Calculated properties

DFT-PBEsol run on InPt2Mg (space group No. 139), biaxially strained by -1.5% in the (001) plane finished: lowest zone-centre optic mode frequency (negative when imaginary) = 86.09 cm-1
DFT-HSE06 run on Au2Pt3 (space group No. 164), biaxially strained by +1% in the (11-20) plane finished: density of electronic states g(E) within roughly 0.2 eV on either side of the Fermi level = 0.644 states/eV per atom, strain energy per atom = 2.743 meV per atom, half-trace of the in-plane stress tensor (compression negative) = 2.919 GPa
SevenNet-0 (machine-learned potential) run on Ni2ScSi2 (space group No. 139) finished: heat of formation = -0.82 eV/atom
r²SCAN+D3(BJ) run on SiTe2 (space group Ibam) finished: D_calc = 4.519 g/cm3, average nearest-neighbor distance = 2.523 Å, lattice parameter along the a axis = 6.777 Å, c lattice constant = 6.436 Å, avg. NN distance at the Te site (2 neighbors) = 2.523 Å [lab value: SiTe2 (CdI2 type, P-3m1): density = 4.39 g/cm³ (pycnometry)]